Compound; Symmetry; Functional; E_mix (ref. SrCuInS3 and SrCuInSe3, both Cmcm) [meV atom⁻¹]
Sr2Cu2In2Se3S3; Cm; DFT (PBEsol); 4.962